Relaxed structures from a DFT study of SiI3OH adsorbed on Si-terminated Mo5Si3(110)

They can include metastable forms and reference structures, such as a clean host or a free molecule. Learned potentials proposed many of the starting structures, and made any amorphous part.

A slab (HI3Mo30OSi25), relaxed in rev-vdW-DF2 with the first 21 atoms held:
60
Lattice="10.0396 0 0 -0.743 10.012 0 0 0 25" pbc="T T F"
Si 9.141 0.834 6
Si 7.344 2.503 6
Si 5.547 4.172 6
Si 3.75 5.84 6
Si 1.953 7.509 6
Si 0.156 9.178 6
Mo 6.842 0.161 7.01
Mo 1.4 1.508 7.01
Mo 3.248 3.498 7.01
Mo 7.846 4.845 7.01
Mo -0.346 6.835 7.01
Mo 4.251 8.183 7.01
Si 4.121 0.834 7.129
Si 0.527 4.172 7.129
Si 6.973 7.509 7.129
Mo 8.93 2.409 8.058
Mo 5.758 2.597 8.058
Mo 5.335 5.746 8.058
Mo 2.164 5.935 8.058
Mo 1.741 9.083 8.058
Mo 8.61 9.272 8.058
Mo 5.007 0.012 9.409
Si 0.77 0.841 9.379
Si 7.471 0.838 9.384
Mo 3.231 1.661 9.434
Si 3.867 4.176 9.379
Si 7.225 4.174 9.388
Mo -0.37 5.005 9.429
Mo 7.859 6.687 9.432
Si 0.278 7.504 9.388
Si 3.622 7.505 9.384
Mo 6.086 8.332 9.403
Mo 1.413 3.349 9.456
Mo 5.734 2.607 10.729
Mo 5.357 5.732 10.732
Mo 1.73 9.107 10.729
Mo 8.625 9.251 10.732
Mo 8.945 2.439 10.755
Mo 2.134 5.918 10.755
Mo 6.841 0.148 11.729
Mo 4.264 8.186 11.728
Si 4.187 0.773 11.786
Mo 1.461 1.5 11.801
Mo 3.26 3.438 11.801
Si 0.465 4.229 11.814
Mo 7.821 4.865 11.844
Mo -0.367 6.859 11.843
Si 6.918 7.56 11.767
Si 9.139 0.816 12.73
Si 3.768 5.845 12.73
Si 7.314 2.47 12.759
Si 5.529 4.151 12.809
Si 1.983 7.542 12.759
Si 0.176 9.197 12.81
O 2.206 2.613 13.65
Si 0.927 3.8 14.2
H 2.737 2.122 14.315
I 8.687 5.918 14.3
I 9.691 2.263 15.786
I 2.37 5.188 15.782
